DFT results

r2SCAN meta-GGA run on La₂Au₄GeBi [P3̄m1, #164] finished: DOS(E_F) (with SOC) = 0.40 per eV per atom
r2SCAN meta-GGA run on Y₂Rh₄GaGe₃ [P4̄m2, #115] finished: density of electronic states at ε_F = 0.65 per eV per atom
r2SCAN meta-GGA run on ScZrSn [P4/nmm, #129] finished: interband contribution to ε_2 at 0.5 eV = 37, interband contribution to ε_2 at 0.75 eV = 30, interband contribution to ε_2 at 1 eV = 22, interband contribution to ε_2 at 1.25 eV = 21, interband contribution to ε_2 at 1.5 eV = 22, interband contribution to ε_2 at 2 eV = 23
r2SCAN+rVV10 run on Cs₅As₂Br₂ [Cmce, #64] finished: absolute value of the nuclear quadrupole coupling constant of bromine = 13.4 MHz, highest NQR transition frequency for Br = 6.72 MHz
r2SCAN meta-GGA run on Mg6Ag5Au [Cmmm] finished: ratio of absorption cross-section to particle volume for a small sphere suspended in water at wavelengths of 400 to 700 nm = 11 μm²/μm³, ratio of absorption cross-section to particle volume for a small sphere suspended in water at wavelengths of 700 to 1350 nm = 2.8 μm²/μm³
HSE06 hybrid DFT run on CdIBr₂ [P1̄, #2] finished: calculated smallest valence-to-conduction band separation at the same k-point = 1.84 eV, calculated band gap in the presence of spin-orbit coupling = 1.70 eV, calculated lowest direct bandgap including spin-orbit interaction = 1.70 eV
r2SCAN meta-GGA run on TiWP₂ [Imm2, #44] finished: real part of the dielectric function at 633 nm = 13, imaginary part of the dielectric constant at a wavelength of 633 nm = 23
r2SCAN+rVV10 run on Ca₉Bi₃N₂ [P3̄m1, #164] finished: real part of the dielectric function at 633 nm = 2.9, imaginary part of the dielectric constant at a wavelength of 633 nm = 4.3